Computed values

* MgAg2SiS4 (Pmn21): DFT-PBE transverse speed of sound in a polycrystal 2.166 km/s, elastic Debye temperature 258.5 K
* ReMoO6 (P4/nmm): DFT-PBE transverse speed of sound in a polycrystal 4.007 km/s, elastic Debye temperature 553.6 K
* Cu (Fm-3m): DFT-PBEsol transverse speed of sound in a polycrystal 2.522 km/s, elastic Debye temperature 375.1 K; vs measured: transverse speed of sound 2270 m/s (298 K, rolled), Debye temperature 315 K (3-layer polytype, calorimetric, Debye curve fitted where Cm = half of 3R)
* wurtzite AlAs (P63mc): GFN1-xTB (tight binding) transverse speed of sound in a polycrystal 2.651 km/s, elastic Debye temperature 316.9 K; vs measured: AlAs (cubic, F-43m): Debye temperature 417 K (300 K)
* SnGeSi4 (P3m1): DFT-r2SCAN transverse speed of sound in a polycrystal 3.884 km/s, elastic Debye temperature 450.9 K
* TaNbC2 (P-3m1): PET-MAD-S 1.6 (machine-learned potential) transverse speed of sound in a polycrystal 3.425 km/s, elastic Debye temperature 506.9 K
* CsSnI2Br (Imma), ordered C2/m structure: DFT-PBE transverse speed of sound in a polycrystal 1.414 km/s, elastic Debye temperature 129.6 K
* LaCrTeO6 (P-31m): MACE-MPA-0 (machine-learned potential) transverse speed of sound in a polycrystal 2.205 km/s, elastic Debye temperature 302.6 K